Calculations on Ge1 Pt1 U1 in #62 with DFT-r2SCAN yield a bulk modulus of 120 GPa. Calculations on Hf4Pd15In in P4/mmm with DFT-r2SCAN yield a states at the Fermi level per eV per atom of its element (Hf 5d) of 0.12, a states at the Fermi level per eV per atom of its element (Pd 4d) of 0.027, a states at the Fermi level per eV per atom of its element (In 5s) of 0.042 and a states at the Fermi level per eV per atom of its element (In 5p) of 0.18. Calculations on Zr4CN3 in Pm-3m with DFT-r2SCAN yield a plasma frequency of 7.11 eV, a rms Fermi velocity of 9.08 ×10⁵ m/s and a resistivity times mean free path of 9.06 ×10⁻¹⁶ Ω m². With r2SCAN shifted to the HSE06 gap, we obtain for Cs1 K1 O3 Pb1 in #63 a refractive index at long wavelengths of 1.87, an electronic permittivity of 3.50, a refractive index at 589 nm of 1.95, a birefringence at long wavelengths of 0.073, a birefringence at 589 nm of 0.092 and an onset of direct absorption at 1 per μm of 2.91 eV. With DFT-r2SCAN, we obtain for Ce2 Cu1 Li1 O2 Te2 in #115 a formation energy of -2.24 eV/atom. Calculations on Ag7 Br12 Rb1 in #204 with r2SCAN+rVV10 yield a states at the Fermi level of 0.82 per eV per atom. Calculations on Ag1 Ga1 Ge1 Te4 in #82 with r2SCAN+rVV10 yield a gap slope with pressure of -101 meV/GPa, a calculated gap slope with log volume of 3.42 eV, a calculated least direct gap slope with log volume of -1.26 eV and a hydrostatic bulk modulus of 33.7 GPa. Calculations on Fe5 Ni1 in #123 with DFT-r2SCAN yield a colour CIELAB (L*) of 80, a colour CIELAB (a*) of 1, a colour CIELAB (b*) of 1 and a colour CIELAB (C*) of 1. With DFT-r2SCAN, we obtain for SrIrIn6 in Pmma a states at the Fermi level per eV per atom of its element (Sr 4d) of 0.23, a states at the Fermi level per eV per atom of its element (Ir 5d) of 0.25, a states at the Fermi level per eV per atom of its element (In 5s) of 0.065 and a states at the Fermi level per eV per atom of its element (In 5p) of 0.18. Calculations on La3N in P63/mcm with r2SCAN+rVV10 yield a net magnetic moment of 0.48 μB/atom. With r2SCAN+U, we obtain for Cr1 O3 Rb2 in #15 a hole mass (along c) of 9.4 m_e and a hole mass (along b) of 30 m_e. With DFT-r2SCAN, we obtain for As2 Cs1 H2 O8 Sc1 in #2 a formation energy of -1.92 eV/atom. Calculations on Co1 Mn3 Ti4 in #47 with DFT-r2SCAN yield a field gradient Vzz (Co) of 2.06 ×10²¹ V/m², a field gradient's asymmetry (Co) of 0.10, a quadrupole coupling size (Co) of 20.9 MHz and a highest NQR line (Co) of 4.47 MHz. Calculations on Ga2 Mg1 Se2 Te2 in #5 with r2SCAN+rVV10 yield a shear modulus of 19.2 GPa, a Young's modulus of 49.0 GPa, a Poisson ratio of 0.28, a density of 4.80 g/cm³, a hydrostatic bulk modulus of 36.2 GPa and a universal anisotropy index of 1.3. With DFT-HSE06, we obtain for TlOF in Pnma a calculated least direct gap of 2.02 eV, a calculated band gap with spin-orbit coupling of 1.65 eV and a calculated least direct gap with spin-orbit coupling of 2.03 eV. Calculations on Ag1 Ir1 La2 O6 in #148 with DFT-r2SCAN yield a distance to the next valence band of its spin of 0.15 eV.